Computed values

| crystal | symmetry | measured | functional | result |
|---|---|---|---|---|
| Si2GeSn | P-4m2 | - | DFT (PBEsol) | lattice constant a 4.075 Å; lattice constant c 5.789 Å; density 4.276 g/cm³; mean distance to the nearest neighbour 2.469 Å; shortest distance from Ge to its first shell of neighbours 2.438 Å; longest distance from Ge to its first shell of neighbours 2.438 Å |
| zinc-blende beryllium oxide | - | BeO (P63mc): band gap = 10.6 eV | TPSS | computed band gap 6.84 eV |